First-principles data

According to DFT (r2SCAN), Eu2RhAl4Ge2 [I4/mmm] has a quadrupole coupling size (Ge) of 3.66 MHz and a highest NQR line (Ge) of 0.610 MHz. According to DFT (r2SCAN), LaPt2Al5 [Immm] has a nearest neighbours (Pt–Al) of 2.38 Å and a nearest neighbours (La–Pt) of 3.32 Å. According to DFT (r2SCAN), La5Mg8Si8 [C2/m] has a states at the Fermi level per eV per atom of its element (La 5d) of 0.69, a states at the Fermi level per eV per atom of its element (La 4f) of 0.048 and a states at the Fermi level per eV per atom of its element (Si 3p) of 0.090. At the DFT (r2SCAN) level, Ba2Ga3Si [Fmmm] shows an interband ε2 (0.5 eV) of 17, an interband ε2 (0.75 eV) of 6.9, an interband ε2 (1 eV) of 8.8, an interband ε2 (1.25 eV) of 14, an interband ε2 (1.5 eV) of 18 and an interband ε2 (2 eV) of 16. At the r²SCAN+rVV10 level, La3Ce2ThP6 [C2/m] shows a site moments (Ce) of 0.89 μB. According to r²SCAN+rVV10, Rb3K3Te2S4 [P-62m] has an energy of formation of -1.06 eV per atom. According to r²SCAN+rVV10, Ge2S5 [P-1] has a mean electron mass of 0.83 electron masses. According to r²SCAN+U, ZnMnSi2O6 [C2/c] has an elastic constant (C46) of 2.3 GPa.